{"formula": "Nb-Ru-Cu compound Nb₃Ru₂Cu", "sg": "P4/mmm, #123", "xc": "r2SCAN meta-GGA", "density [g/cm³]": 9.731, "mean distance to the nearest neighbour [Å]": 2.722, "lattice constant a [Å]": 3.278, "lattice constant c [Å]": 8.645, "mean distance from the Nb site to its 8 nearest neighbours [Å]": 2.729}